According to binary-encounter-Bethe (BEB) theory on G0W0 levels//ωB97X-D3(BJ), gaseous Si(NEt2) (name: (diethylamido)silicon) (remark: this method missed its lab check) has a maximum total electron-impact ionization cross section of 18.1 Å². According to LAK on r²SCAN geometries, an O atom (neighbours Ga at 1.79 Å (which has 4 O), Ga at 1.89 Å (5 O), In at 2.13 Å (6 O); 3.44 Å from the defect) at an O vacancy holding two H (charge 0; as two H on metals; the missing O was bonded to 1 In, 2 Ga and 1 Zn; nearest metals Ga at 1.7 Å, Zn at 1.8 Å, In at 2.2 Å, Ga at 3.1 Å and In at 3.7 Å) in non-crystalline In–Ga–Zn oxide with [In]:[Ga]:[Zn] = 2:1:1 (remark: such values missed their lab check; a learned potential made the glass) has a ¹⁷O quadrupole coupling C_Q (eQV_zz/h) of 4.20 MHz and an asymmetry ηQ of the quadrupole coupling tensor of 0.39. According to transition-state theory on HSE06-D3(BJ)//r²SCAN+rVV10, the reaction N-H* + Mn(EtCp)2 → N-Mn(EtCp)* + EtCpH (first ligand exchange) on β-Si3N4(0001) with 6.0 NH2 and 6.0 NH per nm² (1.50 nm² cell) (remark: r2SCAN+rVV10 missed its lab check on barriers; a higher saddle may lie on the way; a spin crossing wasn't calculated) has a log10 of the rate coefficient in s⁻¹ for crossing the barrier out of the adsorbed state at 100 °C of 4.2, a log10 of the rate coefficient in s⁻¹ for crossing the barrier out of the adsorbed state at 200 °C of 6.2, a log10 of the rate coefficient in s⁻¹ for crossing the barrier out of the adsorbed state at 300 °C of 7.5 and a log10 of the rate coefficient in s⁻¹ for crossing the barrier out of the adsorbed state at 400 °C of 8.4. At the r2SCAN level, an O atom (bonded to 4 Zn; 2.80 Å from the defect) at an O vacancy (charge 0; the missing O was bonded to 1 Ga and 3 Zn; nearest metals Zn at 1.4 Å, Zn at 1.8 Å, Zn at 1.8 Å, Ga at 3.2 Å and Zn at 3.2 Å) in amorphous oxide of Ga and Zn in the atomic ratio 1:2 (remark: not checked against measurements; a learned potential made the glass; includes a lasting rearrangement of the glass; with the core hole its sign may differ) shows a ΔEB(O 1s, initial state) with respect to the pristine-film O average of -0.38 eV and an initial-state contribution to the O 1s binding energy shift, referenced to the same atom with no defect present of 0.21 eV.